## trigonal ordered NbS0.5Se0.5Te [#156], P3m1 configuration, 31% heteroatomic pairs
vdW-DF3-opt1 results
remark: doubtful: it includes the strain energy of another functional's geometry
energy relative to the P3m1 ordering with 8% unlike pairs: 0.979 meV atom⁻¹